| Compound | Symmetry | System | Method | Remark | Result | measured |
|---|---|---|---|---|---|---|
| Y2ScCu2AgO6 | C2 | - | GGA-PBEsol | - | static dielectric constant 12.2 | - |
| Nb4B2SnSb | P-6m2 | on the lattice of Nb4B2SnAs | r²SCAN | - | mean distance to the nearest neighbour 2.398 Å; mean distance from the Sb site to its 6 nearest neighbours 2.791 Å | - |
| PbV2O6 | C2/m | - | GGA-PBEsol | - | volume 15.7 Å³ per atom | - |
| L12 PtCu3 | - | - | HSE | - | density of states within about 0.2 eV of the Fermi level 0.287 states/eV per atom; mean Fermi velocity 8.272 10⁵ m/s | - |
| Sr2SeTe | R-3m | - | r²SCAN | - | formation energy -2.19 eV per atom | - |
| GeSi7 | Cm | on the lattice of SnSi7 | HSE | - | calculated band gap 1.21 eV | - |
| CdHg4Se3Te2 | Imm2 | +1.6% biaxial strain in the (001) plane, other dimensions held | SOGGA | without LO-TO splitting | highest zone-center phonon 161 cm⁻¹ | - |
| CaZnSn | P4/nmm | - | HSE | - | calculated band gap 0.00 eV | - |
| La2Ag2Al | Immm | - | BEEF-vdW | - | volume 26.3 Å³ per atom | - |
| RbNaZnO2 | C2/m | - | r²SCAN | - | electron effective mass 0.31 electron masses | - |
| Cs3KAu2AsP | Pm | - | GGA-PBEsol | - | formation energy -0.47 eV per atom | - |
| Pb4SSe2Te | P2/m | -1.6% biaxial strain in the (001) plane | PET-OMat-S (machine-learned potential) | without LO-TO splitting | highest zone-center phonon 160 cm⁻¹ | - |
| Mg2CdZnO4 | P-4m2 | -1% uniaxial strain along [001] | r²SCAN | - | static dielectric constant 7.5 | - |
| ZrGe2 | Fddd | on the lattice of TaGe2 | r²SCAN | - | lowest optical phonon at the zone centre (negative if imaginary) 126.8 cm⁻¹ | - |
| MgYNi2Bi2 | P-3m1 | - | MS0 | - | density of states within about 0.2 eV of the Fermi level 0.377 states/eV per atom | - |
| zinc-blende CdTe | - | at 1 GPa | HSE | - | calculated smallest direct gap 1.609 eV | CdTe (sphalerite, F-43m) at ambient pressure: band gap = 1.5 eV (at Γ) |